DFT results

Within B3LYP-D4/C-PCM with 12 explicit outer waters, Cu(C$_6$H$_{18}$N$_4$)⁺ (aq) (roughly tetrahedral, singlet, ligand bound by 4 amine N; ligand, in any protonation state: triethylenetetramine) is found to have a mean bond length from Cu to the ligand's amine N of 2.151 Å, a number of hydrogen bonds donated to the outer waters of 1 and a number of hydrogen bonds accepted from the outer waters of 0.00.